compound; symmetry; system; method; remark; result; experiment
monoclinic IrPt₂PdSi₄; Pm, No. 6; neutral Ir on the Pt site (IrPt) (next to 2 Pd, 2 Pt and 6 Si), 32-site supercell, all Δμ = 0 relative to the elemental phases; DFT (PBE); -; formation energy E_f -0.12 eV; -
La3In4Cl; I4/mcm; -; DFT (PBE); -; electronic DOS in a window of about ±0.4 eV centered on the Fermi energy 0.457 states/eV per atom; -
2H-WS₂; P6₃/mmc, No. 194; neutral missing W atom (VW), supercell of 24 atoms, under tungsten-rich conditions; PBE+D3(BJ); -; formation energy E_f 6.45 eV; -
hexagonal Ta₂Hf₂CN₃; P6̄m2, No. 187; W at the Hf position (WHf), substitution level 1/8; DFT (r2SCAN); -; "a-axis lattice constant 3.137 Å; unit-cell parameter c 10.63 Å; mean dopant-site bond length (CN = 6) 2.279 Å; per-atom volume change ΔV/V0 -0.699 %"; -
orthorhombic Sn₃WO₈; Immm, No. 71; -; DFT (LDA); -; calculated E_gap 0.00 eV; -
Ti; -; (0001) slab, about 9 Å thick, with niobium in place of the outermost titanium; WC; -; WF 4.90 eV; -
trigonal Ni₂In₃; P3̄m1, No. 164; neutral B interstitial defect (Bᵢ), supercell of 30 atoms, under indium-rich conditions; PET-OMAD-S (machine-learned potential); -; formation energy E_f 2.81 eV; -
hexagonal CrFeB₄; P6̄m2, No. 187; neutral Cr on the Fe site (CrFe), 24 atoms/cell; DFT (PBE); -; electronic DOS in a window of about ±0.4 eV centered on the Fermi energy 0.443 states/eV per atom; -
trigonal NbMoS₂Se₂; P3m1, No. 156; neutral missing Se atom (VSe) (next to 3 Nb), 24 atoms/cell; GFN1-xTB (tight binding); doubtful: it relaxed to a cell whose proportions differ from the given one's by over 8%; electronic DOS in a window of about ±0.4 eV centered on the Fermi energy 0.502 states/eV per atom; -
Ti2SiGe; Pmmm; In substituting for Si, 1 in 8; DFT (LDA); doubtful: it includes the strain energy of another functional's geometry; energy of substitution 1.05 eV; -
orthorhombic IrSbS; Pmn2₁, No. 31; (1 0 0) surface, film thickness 3.8 Å; DFT (PBE); -; valence band maximum below the vacuum level 4.69 eV; -
fergusonite YNbO4; C2/c; -; HSE06@PBE; -; calculated E_gap 5.65 eV; band gap 4.1 eV